Simulation summary

tetragonal Mg-Cu-Sn compound MgCu₂Sn (P4/mmm, no. 123)
functional: LDA
density of states within about 0.2 eV of the Fermi energy: 0.293 states/eV per atom

HfRuIr6 (P4/mmm)
functional: HISS
density of states within about 0.2 eV of the Fermi energy: 0.534 states/eV per atom

rhombohedral CaScSeS (R3m, no. 160)
functional: PBEsol
density of states within about 0.2 eV of the Fermi energy: 0.428 states/eV per atom
average Fermi velocity: 4.974 10⁵ m/s
modulus of rigidity (Hill average): 50.04 GPa
E_Hill: 123.1 GPa
C11: 138.2 GPa
C12: 36.23 GPa

Pb2Si5C (Cmm2)
functional: HSE06
density of states within about 0.2 eV of the Fermi energy: 0.250 states/eV per atom

tetragonal LuNiSiN (P4/nmm, no. 129)
functional: BEEF-vdW
density of states within about 0.2 eV of the Fermi energy: 0.346 states/eV per atom

monoclinic Mg-Au-Zn compound MgAuZn (Pm, no. 6), on the lattice of MgRhZn
functional: PBEsol
density of states within about 0.2 eV of the Fermi energy: 0.233 states/eV per atom
orientationally averaged unscreened plasma frequency: 7.107 eV
product of resistivity and electron mean free path, averaged over directions: 11.32 10⁻¹⁶ Ω m²

rhombohedral potassium rhodium fluoride (KRhF₆) (R3̄, no. 148), at 15 GPa
functional: r2SCAN
density of states within about 0.2 eV of the Fermi energy: 0.504 states/eV per atom
spin polarization P close to the Fermi level: -100 %
largest single-site spin moment (m_max): 1.060 μ_B

monoclinic Al₄N₃Sb (Cm, no. 8)
functional: SOGGA11
density of states within about 0.2 eV of the Fermi energy: 0.245 states/eV per atom

cubic Ti-Cu-Al compound TiCu₂Al (Fm3̄m, no. 225)
functional: PBEsol
density of states within about 0.2 eV of the Fermi energy: 0.422 states/eV per atom
average Fermi velocity: 4.985 10⁵ m/s

trigonal hafnium niobium carbide (HfNb₂C₃) (P3̄m1, no. 164)
functional: AM05
density of states within about 0.2 eV of the Fermi energy: 0.300 states/eV per atom

tetragonal W-Pt-Al compound WPtAl (P4/nmm, no. 129)
functional: LAK
density of states within about 0.2 eV of the Fermi energy: 0.370 states/eV per atom

cubic gold (Fm3̄m, no. 225), +1% uniaxial strain along [110]
functional: HSE06
density of states within about 0.2 eV of the Fermi energy: 0.236 states/eV per atom
average Fermi velocity: 16.26 10⁵ m/s

tetragonal discandium carbide (I4₁/amd, no. 141)
functional: r2SCAN
density of states within about 0.2 eV of the Fermi energy: 0.467 states/eV per atom

hexagonal Zr₂CTe (P6₃/mmc, no. 194)
functional: r2SCAN
density of states within about 0.2 eV of the Fermi energy: 0.238 states/eV per atom

orthorhombic Nb₃TiC₂N₂ (Pmm2, no. 25), on the lattice of Nb3VC2N2
functional: r2SCAN+SOC
density of states within about 0.2 eV of the Fermi energy: 0.346 states/eV per atom

orthorhombic chromium monoboride
functional: LDA (VWN)
density of states within about 0.2 eV of the Fermi energy: 0.683 states/eV per atom
average Fermi velocity: 3.364 10⁵ m/s

tetragonal Ir-Rh-Pt compound IrRh₂Pt (I4̄m2, no. 119)
functional: PBEsol+SOC
density of states within about 0.2 eV of the Fermi energy: 1.310 states/eV per atom

cubic Zr-Fe-Rh-Ga compound ZrFeRhGa (F4̄3m, no. 216), +1.5% biaxial strain in the (001) plane
functional: BLYP
density of states within about 0.2 eV of the Fermi energy: 0.237 states/eV per atom
average Fermi velocity: 2.471 10⁵ m/s
E_strained − E_unstrained: 5.306 meV atom⁻¹
average of the two in-plane principal stresses (tension taken as positive): 3.790 GPa

orthorhombic calcium palladium gallium silicide (CaPdGa₂Si) (Imm2, no. 44)
functional: LDA
density of states within about 0.2 eV of the Fermi energy: 0.318 states/eV per atom

trigonal Ba-Sr-Pd-Ga compound BaSrPd₂Ga₂ (P3̄m1, no. 164)
functional: WC
density of states within about 0.2 eV of the Fermi energy: 0.651 states/eV per atom

orthorhombic Pd-Au compound PdAu (Pmma, no. 51)
functional: LAK
density of states within about 0.2 eV of the Fermi energy: 0.564 states/eV per atom
average Fermi velocity: 4.534 10⁵ m/s

cubic Ta-Mo-W compound TaMoW₂ (Fm3̄m, no. 225)
functional: r2SCAN
remark: doubtful
density of states within about 0.2 eV of the Fermi energy: 0.365 states/eV per atom

tetragonal barium gold indium germanide (BaAuInGe₂) (I4̄m2, no. 119)
functional: LDA
density of states within about 0.2 eV of the Fermi energy: 0.261 states/eV per atom

SrPd2SnP (I4mm)
functional: r2SCAN+SOC
density of states within about 0.2 eV of the Fermi energy: 0.415 states/eV per atom